Computed values

## RuCo2Fe3Li5As6 (#25)
r²SCAN results
crystallographic density Dx: 5.24 g cm⁻³
E_hull (compound itself excluded from the hull): 76 meV per atom
cohesive energy (E_coh): 3.66 eV/atom
electronic DOS g(EF): 0.20 per eV per atom

## Ta3CrN6 (#206)
r²SCAN results
crystallographic density Dx: 10.01 g cm⁻³
cohesive energy (E_coh): 6.77 eV/atom

## AlPtMn2 (#139)
r²SCAN results
crystallographic density Dx: 9.36 g cm⁻³
E_hull (compound itself excluded from the hull): 113 meV per atom
cohesive energy (E_coh): 4.45 eV/atom
electronic DOS g(EF): 0.39 per eV per atom

## FePdPt (I4mm)
r²SCAN results
crystallographic density Dx: 13.87 g cm⁻³
E_hull (compound itself excluded from the hull): 10 meV per atom
cohesive energy (E_coh): 5.05 eV/atom
electronic DOS g(EF): 0.58 per eV per atom

## MoNaSi2O6 (#2)
r²SCAN results
crystallographic density Dx: 4.09 g cm⁻³
E_hull (compound itself excluded from the hull): 10 meV per atom
cohesive energy (E_coh): 5.91 eV/atom

## AlN2O6F (#76)
r²SCAN+rVV10 results
crystallographic density Dx: 2.31 g cm⁻³
E_hull (compound itself excluded from the hull): 14 meV per atom
cohesive energy (E_coh): 4.35 eV/atom

## HfPtCu (Pnma)
r²SCAN results
crystallographic density Dx: 15.00 g cm⁻³
E_hull (compound itself excluded from the hull): 19 meV per atom
cohesive energy (E_coh): 6.12 eV/atom
electronic DOS g(EF): 0.32 per eV per atom

## Mg2Al2O5 (C2/m)
r²SCAN results
crystallographic density Dx: 3.59 g cm⁻³
E_hull (compound itself excluded from the hull): 33 meV per atom
cohesive energy (E_coh): 5.92 eV/atom

## IrIn2O5 (#10)
r²SCAN results
crystallographic density Dx: 7.90 g cm⁻³
E_hull (compound itself excluded from the hull): 141 meV per atom
cohesive energy (E_coh): 4.64 eV/atom
electronic DOS g(EF): 0.07 per eV per atom

## Fe2AgNaS4 (#4)
r²SCAN results
crystallographic density Dx: 3.64 g cm⁻³
E_hull (compound itself excluded from the hull): 23 meV per atom
cohesive energy (E_coh): 3.79 eV/atom

## VRhO4 (#65)
r²SCAN results
crystallographic density Dx: 6.01 g cm⁻³
E_hull (compound itself excluded from the hull): 60 meV per atom
cohesive energy (E_coh): 5.38 eV/atom
electronic DOS g(EF): 0.39 per eV per atom

## Mn8V7Si (#166)
r²SCAN results
crystallographic density Dx: 6.51 g cm⁻³
E_hull (compound itself excluded from the hull): 2 meV per atom
cohesive energy (E_coh): 4.23 eV/atom
electronic DOS g(EF): 0.44 per eV per atom